Computed values

Y2Zr2Ir4AlGa in #21 | r2SCAN (remark: doubtful: the cell and its end members may not have kept one structure) | mixing enthalpy with respect to I-4m2 YZrIr2Al and I-4m2 YZrIr2Ga 0.944 meV per atom